Q: What does PBEsol give for a (001) slab of ordered Hf0.5Ti0.5O2 (space group C2/m) (14.5 Å film)?
A: The E_vac − E_VBM is 6.9 eV.

In the lab, bulk Li2O (Fm-3m) shows a band gap of 8.0 eV (single crystal).
Q: What does PBEsol+D3 give for the (311) surface of Li2O (space group Fm-3m) (12.6 Å film)?
A: The theoretical band gap is 2.7 eV.

Q: What does PBE give for Mg3CdSnSiO8 (space group R3m)?
A: The theoretical band gap is 1.9 eV.

Task: estimate the PBEsol result for ordered CdS0.5Se0.5 (space group P4/mmm).
Answer: V/N 21 Å3/atom

Q: What does PBEsol give for a (100) slab of CuBiOTe (space group P4/nmm) (8.0 Å film)?
A: The E_vac − E_VBM is 3.8 eV.

Q: What does PET-MAD-S 1.6 (machine-learned potential) give for a neutral Ge vacancy (next to 4 Si) in Ge3Si2C (space group Imm2) (30-atom cell, from the pure elements)?
A: The formation energy is 1.7 eV.

Task: estimate the PBEsol result for MoCrSiGe (space group P21).
Answer: theoretical band gap 0.0 eV

Q: What does PBEsol give for BaSr2Cl6 (space group P-6)?
A: The polycrystalline transverse sound velocity is 2.172 km/s and the Debye temperature from elastic constants is 245.3 K.

Q: What does rVV10 give for an ultrathin sheet of PbSnSe2Te (space group R3m) (1 layer)?
A: The nearest-neighbor distance averaged over all atoms is 2.901 Å, the thickness excluding van der Waals radii is 7.301 Å and the a-axis lattice constant is 4.167 Å.

Q: What does PBE give for Cs2InBiCl6 (space group Fm-3m)?
A: The V/N is 38 Å3/atom.

Task: estimate the PBE result for CoNiTe4 (space group P-3m1).
Answer: electronic DOS in a window of about ±0.2 eV centered on the Fermi energy 0.453 states/eV per atom

Q: What does GFN1-xTB (tight binding) give for NbW3S3Se4Te (space group Cm)?
A: The V/N is 18 Å3/atom.

Task: estimate the PBE result for the (10-10) surface of HfN (space group P63/mmc) (13.6 Å film).
Answer: surface energy 2.0 J m-2

Task: estimate the PBE result for a (100) slab of TiMoGe2Si2 (space group C2) (6.3 Å film).
Answer: electronic DOS in a window of about ±0.2 eV centered on the Fermi energy 0.695 states/eV per atom

Task: estimate the TPSS result for a (11-20) slab of ordered Ga0.75Al0.25As (space group P3m1) (10.0 Å film).
Answer: EA 3.9 eV

Task: estimate the GFN1-xTB (tight binding) result for neutral antisite silicon on the carbon sublattice (SiC) in CSi7 (space group Amm2) (32-atom cell).
Answer: electronic DOS in a window of about ±0.4 eV centered on the Fermi energy 0.151 states/eV per atom

Q: What does PBEsol give for rubidium substituting for cesium (RbCs) in Cs2LiIrC6N6 (space group Fm-3m) (1 in 4)?
A: The a-axis lattice constant is 10.68 Å, the average nearest-neighbor distance at the 24-coordinate dopant site is 3.817 Å and the relative change in mean atomic volume is -0.187 %.

Task: estimate the r²SCAN+D3(BJ) result for a sheet of WSeTe (space group P63mc) (2 layers) (remark: doubtful).
Answer: E_vac − E_VBM 5.5 eV

Task: estimate the PBEsol result for a neutral vacant silicon site (VSi) (site 1 of 2) in ordered Ge0.5Si2.5N4 (space group I-4) (28-atom cell).
Answer: total spin magnetic moment of the cell 4 Bohr magnetons and largest local magnetic moment (spin contribution) 0.677 Bohr magnetons

Q: What does LDA give for the (001) surface of MgZnO2 (space group I41/amd) (6.5 Å film) (remark: doubtful: it includes the strain energy of another functional's geometry)?
A: The surface energy is 1.1 J m-2.

Q: What does EAM (force field) give for Co2FeAl (space group P4/mmm)?
A: The Hill-averaged shear modulus G_H is 60.42 GPa, the E_Hill is 158.3 GPa, the C11 is 185.0 GPa, the C12 is 130.7 GPa, the C13 is 115.6 GPa and the C33 is 165.5 GPa.

Measurements on CaF2 (Fm-3m) find a band gap of 12.0 eV (fluorite).
Q: What does HSE06@PBE give for fluorite CaF2?
A: The theoretical band gap is 9.4 eV.

Q: What does PET-OMAD-S (machine-learned potential) give for a neutral vacant copper site (VCu) (site 1 of 2) in BaCu3O4 (space group Cmmm) (32-atom cell, from the pure elements)?
A: The formation energy is 0.7 eV.

Task: estimate the PBE+D3(BJ) result for an ultrathin sheet of skippenite (Bi2Se2Te) (space group R-3m) (1 layer).
Answer: EA 4.7 eV